{"compound": "CdZn3Se4", "space_group": "Amm2", "system": "Sb substituting for Se (next to 2 Cd and 2 Zn), 1 in 16", "method": "r2SCAN", "substitution energy [eV]": 2.68}